Simulation summary

Task: estimate the DD-RSH-CAM with spin-orbit coupling result for GaAl3N4 (Pmn21).
Answer: theoretical minimum direct energy gap less the fundamental gap with the dielectric-dependent range-separated hybrid DD-RSH-CAM 0.00 eV

Task: estimate the r²SCAN+rVV10 result for Cs₂AgBiCl₆ double perovskite (Fm3̄m, no. 225).
Answer: splitting between the lowest and next conduction bands at the conduction band minimum 2.00 eV, smallest energy separation to the next band among states near the valence band maximum 0.66 eV, hole effective mass in the lightest direction 0.46 m_e, hole effective mass in the heaviest direction 0.46 m_e, depth of the highest opposite-spin valence state below the valence band maximum 0.00 eV and energy separation to the next band at the valence band maximum 0.76 eV